Task: estimate the r²SCAN result for a neutral S vacancy in CdHgSTe [No. 24] (32-atom cell).
Answer: mean outward shift of the defect site's first shell of neighbours 0.011 Å and largest shift of a host atom 0.911 Å

Q: What does r²SCAN give for neutral Ge on the B site in BGeNb$_2$ [No. 194] (32-atom cell)?
A: The mean outward shift of the defect site's first shell of neighbours is 0.153 Å and the largest shift of a host atom is 0.154 Å.